First-principles data

GW (G0W0 from PBE) predicts that ZrO2 (space group P42/nmc) (+2% uniaxial strain along [001]) has a calculated energy gap of 5.63 eV. Measurements on unstrained ZrO2 (tetragonal, P42/nmc) find a band gap of 5.8 eV.